First-principles data

| Crystal | System | Theory | Result |
|---|---|---|---|
| reactant complex of the gas-phase abstraction Pt(MeCp)(CH3)3 + O → Pt(MeCp)(CH2)(CH3)2 + OH | triplet state | ωB97X-D3(BJ) | C-H distance (bond that the reaction breaks) 1.10 Å; C-H Mayer bond order (bond that the reaction breaks) 0.94; O-H distance (bond that the reaction forms) 2.41 Å; O-H Mayer bond order (bond that the reaction forms) 0.00 |
| the reactant complex of the gas-phase abstraction Rh(MeCp)(chd) + CH3 → Rh(cyclo[C(CH2)CHCHCHCH])(chd) + CH4 | doublet; chd: 1,3-cyclohexadiene | ωB97X-D3(BJ) | C-H distance (bond that the reaction breaks) 1.10 Å; C-H Mayer bond order (bond that the reaction breaks) 0.95; C-H distance (bond that the reaction forms) 2.93 Å; C-H Mayer bond order (bond that the reaction forms) 0.00 |
| gas-phase abstraction Ru(EtCp)2 + F → Ru(cyclo[C(CH2CH2)CHCHCHCH])(EtCp) + HF | - | ωB97X-D3(BJ) | C-H distance (reacting bond in the first reactant) 1.10 Å; C-H Mayer bond order (reacting bond in the first reactant) 0.97; Hirshfeld charge on the Ru in the first reactant 0.30 e; Hirshfeld charge on the C at the reaction site in the first reactant -0.12 e |
| first-order saddle point along the gas-phase abstraction path from Sn(CH3)4 + CH3 to Sn(CH2)(CH3)3 + CH4 | on the doublet surface | ωB97X-D3(BJ) | C-H distance (breaking bond) 1.32 Å; C-H Mayer bond order (breaking bond) 0.53; C-H distance (forming bond) 1.37 Å; C-H Mayer bond order (forming bond) 0.52 |
| the gas-phase oxidative addition Ir(hfac)(CO)2 + CH4 → IrH(hfac)(CH3)(CO)2 | hfac: hexafluoroacetylacetonate | ωB97X-D3(BJ) | C-H distance (broken bond, in the product) 2.55 Å; C-H Mayer bond order (broken bond, in the product) 0.04; Ir-C distance (new bond in the product) 2.09 Å; Ir-C Mayer bond order (new bond in the product) 0.90; Ir-H distance (new bond in the product) 1.57 Å; Ir-H Mayer bond order (new bond in the product) 0.89 |
| transition state of the gas-phase abstraction MoH2(EtCp)2 + OH → MoH2(cyclo[C(CH2CH2)CHCHCHCH])(EtCp) + H2O | on the doublet surface | ωB97X-D3(BJ) | C-H distance (breaking bond) 1.20 Å; C-H Mayer bond order (breaking bond) 0.71; O-H distance (forming bond) 1.35 Å; O-H Mayer bond order (forming bond) 0.37 |
| gas-phase abstraction Ru(p-cymene)(1,3-cyclohexadiene) + CH3 → Ru(cyclo[C(CH(CH2)(CH3))CHCHC(CH3)CHCH])(1,3-cyclohexadiene) + CH4 | chd: 1,3-cyclohexadiene, cymene: p-cymene | ωB97X-D3(BJ) | C-H distance (reacting bond in the first reactant) 1.10 Å; C-H Mayer bond order (reacting bond in the first reactant) 0.97; Hirshfeld charge on the Ru in the first reactant 0.32 e; Hirshfeld charge on the C at the reaction site in the first reactant -0.12 e |
| reactant complex of the gas-phase abstraction Sc(Me-amd)Cp2 + CH3 → Sc(CH3NC(CH3)NCH2)Cp2 + CH4 | doublet; Me-amd: N,N'-dimethylacetamidinate | ωB97X-D3(BJ) | C-H distance (bond that the reaction breaks) 1.11 Å; C-H Mayer bond order (bond that the reaction breaks) 0.94; C-H distance (bond that the reaction forms) 3.45 Å; C-H Mayer bond order (bond that the reaction forms) 0.00 |
| the transition state of the gas-phase abstraction SiH(CH3)3 + CF3 → SiH(CH2)(CH3)2 + CHF3 | doublet path | ωB97X-D3(BJ) | C-H distance (breaking bond) 1.31 Å; C-H Mayer bond order (breaking bond) 0.59; C-H distance (forming bond) 1.39 Å; C-H Mayer bond order (forming bond) 0.45 |
| gas-phase abstraction Ru(MeCp)2 + H → Ru(cyclo[C(CH2)CHCHCHCH])(MeCp) + H2 | - | ωB97X-D3(BJ) | C-H distance (reacting bond in the first reactant) 1.10 Å; C-H Mayer bond order (reacting bond in the first reactant) 0.96; Hirshfeld charge on the Ru in the first reactant 0.30 e; Hirshfeld charge on the C at the reaction site in the first reactant -0.11 e |